First-principles data

According to PBEsol on HSE06 geometries, a Nb-for-Si substitution (Nb_{Si}) in 4H-silicon carbide (4H polytype, charge -1, spin 1, on the quasi-cubic site of Si, about C3v symmetry, nucleus: Nb with 5 C at 2.08 to 2.78 Å, part of the defect and with the most spin) (remark: not checked against measurements) has a ⁹³Nb quadrupole coupling constant e²Qq/h of -29.9 MHz.

According to DD-PBE0 on HSE06 geometries, Nb on Mg's site in MgO (Fm-3m) (charge +2, spin 1/2, about D4h symmetry, nucleus: Nb with 6 O at 2.00 to 2.09 Å, part of the defect and with the most spin) (remark: not checked against measurements) has a ⁹³Nb quadrupole coupling constant e²Qq/h of -33.8 MHz.

At the r2SCAN on HSE06 geometries level, a Nb-for-Zr substitution (Nb_{Zr}) in m-zirconium dioxide (charge 0, spin 1/2, about C1 symmetry, nucleus: Nb with 7 O at 2.00 to 2.27 Å, part of the defect and with the most spin) (remark: not checked against measurements) shows a ⁹³Nb quadrupole coupling constant e²Qq/h of 118 MHz.